{"formula": "gaseous WO2(NMe2)2", "case": "name: bis(dimethylamido)dioxotungsten", "xc": "binary-encounter-Bethe (BEB) theory on G0W0 levels//ωB97X-D3(BJ)", "remark": "not checked against measurements", "electron-impact ionization rate coefficient (Maxwellian electrons, kT = 2 eV) [m³/s]": 5.7e-16, "electron-impact ionization rate coefficient (Maxwellian electrons, kT = 3 eV) [m³/s]": 4.6e-15, "electron-impact ionization rate coefficient (Maxwellian electrons, kT = 5 eV) [m³/s]": 3e-14, "electron-impact ionization rate coefficient (Maxwellian electrons, kT = 10 eV) [m³/s]": 1.6e-13}
{"formula": "gaseous GaF(OH)", "case": "name: fluoro(hydroxo)gallium", "xc": "binary-encounter-Bethe (BEB) theory on G0W0 levels//ωB97X-D3(BJ)", "remark": "not checked against measurements", "electron-impact ionization rate coefficient (Maxwellian electrons, kT = 2 eV) [m³/s]": 1e-16, "electron-impact ionization rate coefficient (Maxwellian electrons, kT = 3 eV) [m³/s]": 8.9e-16, "electron-impact ionization rate coefficient (Maxwellian electrons, kT = 5 eV) [m³/s]": 6.3e-15, "electron-impact ionization rate coefficient (Maxwellian electrons, kT = 10 eV) [m³/s]": 3.6e-14}
{"formula": "gaseous SeH(OMe)", "case": "name: hydrido(methoxo)selenium", "xc": "binary-encounter-Bethe (BEB) theory on G0W0 levels//ωB97X-D3(BJ)", "remark": "not checked against measurements", "electron-impact ionization rate coefficient (Maxwellian electrons, kT = 2 eV) [m³/s]": 3.2e-16, "electron-impact ionization rate coefficient (Maxwellian electrons, kT = 3 eV) [m³/s]": 2.3e-15, "electron-impact ionization rate coefficient (Maxwellian electrons, kT = 5 eV) [m³/s]": 1.4e-14, "electron-impact ionization rate coefficient (Maxwellian electrons, kT = 10 eV) [m³/s]": 6.8e-14}
{"formula": "gaseous FeCl2(CO)2", "case": "name: dicarbonyldichloroiron", "xc": "binary-encounter-Bethe (BEB) theory on Hartree-Fock orbitals with an ωB97M-V threshold", "remark": "not checked against measurements", "electron-impact ionization rate coefficient (Maxwellian electrons, kT = 2 eV) [m³/s]": 2.3e-16, "electron-impact ionization rate coefficient (Maxwellian electrons, kT = 3 eV) [m³/s]": 2.1e-15, "electron-impact ionization rate coefficient (Maxwellian electrons, kT = 5 eV) [m³/s]": 1.5e-14}
{"formula": "gaseous CoCp(thf)", "case": "name: (cyclopentadienyl)(tetrahydrofuran)cobalt", "xc": "binary-encounter-Bethe (BEB) theory on G0W0 levels//ωB97X-D3(BJ)", "remark": "not checked against measurements", "electron-impact ionization rate coefficient (Maxwellian electrons, kT = 2 eV) [m³/s]": 2.5e-15, "electron-impact ionization rate coefficient (Maxwellian electrons, kT = 3 eV) [m³/s]": 1.2e-14, "electron-impact ionization rate coefficient (Maxwellian electrons, kT = 5 eV) [m³/s]": 5.3e-14, "electron-impact ionization rate coefficient (Maxwellian electrons, kT = 10 eV) [m³/s]": 2.3e-13}